{"compound": "diamond cubic silicon", "system": "interstitial N (Nᵢ), charge 0, spin 1/2, about Cs symmetry, nucleus: Si with 4 Si at 2.37 to 2.46 Å, 3.29 Å from the atom with the most spin", "method": "PBEsol on HSE06 geometries", "remark": "the isotropic part lacks core polarization", "isotropic hyperfine constant a(²⁹Si) [MHz]": -77.0, "anisotropic ²⁹Si hyperfine constant b (A∥ = a + 2b) [MHz]": 1.85}